When the (11-20) surface plane of AlGaAsSb (No. 160) (6.3 Å film) is calculated with DFT-HSE06 (remark: doubtful: it includes the strain energy of another functional's geometry), the surface energy is 0.6 J/m².
When As substituting for Sb (4-fold site) in Sr2PdCu4Sb3 (C222) (1 in 9) is calculated with r2SCAN+SOC (remark: doubtful: it includes the strain energy of another functional's geometry), the substitution energy is 0.0 eV.
We ran DFT-r2SCAN on Ga6As5Sb (Cm) (remark: doubtful) and found that its electron effective mass is 0.17 electron masses.
We ran DFT (LDA) on the (110) surface of V5WRu4 (P4/mmm) (8.5 Å film) and found that its density of states within about 0.2 eV of the Fermi level is 1.025 states/eV per atom.
When AlZn4Ti5 (No. 123) is calculated with DFT (LDA), the magnetic moment is 0.0 μB per atom.
When SiGe2N4 (No. 11) is calculated with TPSS, the theoretical widest gap near the Fermi level is 3.014 eV and the theoretical gap between filled and empty levels is 3.014 eV.
We ran DFT-r2SCAN on a 2D sheet of NbZrHfS6 (No. 149) (1 layer) (remark: doubtful: it includes the strain energy of another functional's geometry) and found that its formation energy is -1.5 eV per atom.
We ran rev-vdW-DF2 on Sc6IrSb2 (P31m) and found that its density of states within about 0.4 eV of the Fermi level is 1.112 states/eV per atom.
We ran rMS-RPBEl on Pt14RhW (No. 123) and found that its density of states within about 0.4 eV of the Fermi level is 1.182 states/eV per atom.
We ran PET-OMat-S (machine-learned potential) on a neutral Sb vacancy (site 2 of 3) in In3Al4P4Sb3 (R3m) (42-atom cell, from the pure elements) and found that its formation energy is -0.3 eV.
When a Sb-for-Sn substitution (Sb_Sn) in Sn2Zr3Sc (No. 115) (1 in 8) is calculated with BEEF-vdW (remark: doubtful: it includes the strain energy of another functional's geometry), the substitution energy is -0.6 eV.
We ran rev-vdW-DF2 on the (10-11) surface plane of Pd4Rh (No. 166) (4.7 Å film) and found that its theoretical band gap is 0.0 eV.
When Li substituting for Zn (8-fold site) in Ca2Ag4Zn3Al (C222) (1 in 9) is calculated with DFT-r2SCAN, the lattice constant a is 5.912 Å, the lattice constant b is 5.947 Å, the lattice constant c is 11.54 Å, the mean distance from the doped site to its 8 nearest neighbours is 2.829 Å and the change in volume per atom is 0.322 %.
When a Sn-for-As substitution (Sn_As) (site 2 of 2) in Sc8As3Se4 (No. 12) (1 in 6) is calculated with DFT-HSE06 (remark: doubtful: it includes the strain energy of another functional's geometry), the substitution energy is 2.3 eV.
We ran DFT (LDA) on the (100) surface plane of Al4YMg (No. 71) (8.9 Å film) (remark: doubtful: it includes the strain energy of another functional's geometry) and found that its surface energy is 1.2 J/m².
We ran HSE12s on the (010) surface plane of SnBi2FeO6 (No. 14) (9.0 Å film) and found that its electron affinity is 3.0 eV.